Simulation summary

Compound, Symmetry, Method, Result
monoclinic Ag2HgSiSeS3, Cm, HSE, computed min. direct gap 1.58 eV
monoclinic Ag2ZrTe3, C2/m, HSE, computed min. direct gap 1.17 eV; mass density 6.68 g/cm3; energy relative to the most stable decomposition products -7 meV per atom
MgGaAlSe4, I-4, HSE, computed min. direct gap 3.27 eV
MgZnSn2As4, I-4, HSE, computed min. direct gap 0.98 eV